Relaxed structures from a DFT study of the aqueous oxidation of the Si-Si bond of SiH(OSiH3)2-SiH3 (a cluster model of silicon's native oxide) by H2O2 with NH3; 3 further explicit waters, its parts already together, multistep oxidation

They can include metastable forms and fragments. Learned potentials proposed many of the starting structures.

The reactants' complex (21 H, 1 N, 7 O and 4 Si atoms, singlet), relaxed in B3LYP-D4 in a continuum of water:
33
pbc="F F F"
Si 2.204 2.027 -0.227
O 0.607 1.602 -0.395
Si -0.824 1.59 0.43
O -0.979 0.131 1.194
Si -0.43 -0.656 2.552
Si -0.886 3.332 2.008
O 0.782 -2.49 -1.764
O -0.282 -3.377 -1.357
N 2.317 -2.338 0.399
O -2.586 -0.268 -2.883
O 0.132 -0.024 -2.788
O -2.28 -1.762 -0.594
H 2.693 2.476 -1.548
H 2.975 0.85 0.234
H 2.307 3.12 0.769
H -1.898 1.642 -0.582
H -0.687 -2.098 2.353
H -1.162 -0.153 3.737
H 1.021 -0.403 2.712
H -2.248 3.412 2.598
H -0.552 4.628 1.364
H 0.093 3.057 3.092
H 1.368 -2.42 -0.917
H -1.008 -2.751 -1.069
H 2.489 -1.377 0.702
H 1.924 -2.838 1.201
H 3.232 -2.756 0.214
H -1.61 -0.093 -2.911
H -2.99 0.595 -2.704
H 0.341 -0.913 -2.41
H 0.331 0.597 -2.065
H -1.911 -1.129 0.05
H -2.483 -1.214 -1.393

The products' complex (21 H, 1 N, 7 O and 4 Si atoms, singlet), relaxed in B3LYP-D4 in a continuum of water:
33
pbc="F F F"
Si 1.118 3.256 -0.211
O 1.372 2.196 1.026
Si 0.706 0.959 1.868
O -0.912 1.024 1.655
Si -2.412 1.603 1.994
Si 2.494 -0.121 -2.083
O 1.343 -0.781 -1.158
O 0.678 -3.348 -1.107
N -1.261 -0.157 -1.437
O -0.274 -2.809 1.441
O 1.28 -0.466 1.346
O -2.591 -1.674 0.548
H 0.62 2.539 -1.409
H 0.115 4.269 0.199
H 2.405 3.92 -0.518
H 1.042 1.113 3.291
H -2.306 2.966 2.573
H -3.09 0.71 2.962
H -3.188 1.664 0.735
H 3.25 0.947 -1.362
H 3.501 -1.128 -2.539
H 1.93 0.509 -3.314
H -1.408 0.846 -1.29
H 0.995 -2.4 -1.185
H -1.594 -0.403 -2.374
H -0.221 -0.386 -1.353
H -1.803 -0.699 -0.723
H 0.261 -1.996 1.576
H 0.056 -3.142 0.572
H -3.136 -2.385 0.178
H 1.346 -0.603 0.316
H -1.794 -2.132 0.924
H 1.48 -3.89 -1.142

An intermediate (21 H, 1 N, 7 O and 4 Si atoms, singlet), relaxed in B3LYP-D4 in a continuum of water:
33
pbc="F F F"
Si 0.041 -2.45 -1.055
O 0.73 -1.06 -0.476
Si 0.766 -0.447 1.117
O -0.881 -1.106 1.448
Si -1.427 -2.037 2.682
Si -0.035 1.677 1.791
O 2.323 0.422 0.742
O 3.36 -0.451 0.193
N 0.815 1.13 -2.336
O 2.679 2.626 -0.802
O -1.893 1.779 -1.952
O -2.861 -0.056 -0.148
H 0.246 -3.574 -0.111
H -1.406 -2.287 -1.324
H 0.729 -2.751 -2.334
H 1.435 -1.386 2.062
H -0.76 -3.365 2.697
H -1.187 -1.39 4
H -2.888 -2.235 2.507
H 0.939 2.803 1.807
H -1.176 2.105 0.937
H -0.57 1.551 3.178
H 0.916 0.255 -1.788
H 2.904 -0.84 -0.578
H 1.453 1.839 -1.916
H 1.066 0.964 -3.315
H -0.184 1.437 -2.264
H 2.573 1.884 -0.152
H 2.355 3.414 -0.341
H -2.449 1.694 -2.741
H -2.246 1.108 -1.313
H -2.147 -0.44 0.418
H -3.22 -0.814 -0.633
